DFT results

non-polar orthorhombic (Pbcn) Hf0.5Zr0.5O2 with Sn on 12.5% of the cation sites, stress-free, one quasi-random Hf14Zr14Sn4O64 cell by r2SCAN+rVV10 -> effective coordination number of tin 5.9, average bond distance of Sn to its bonded neighbors 2.065 Å, effective coordination number of hafnium 5.8, average bond distance of Hf to its bonded neighbors 2.080 Å, effective coordination number of zirconium 5.8, average bond distance of Zr to its bonded neighbors 2.096 Å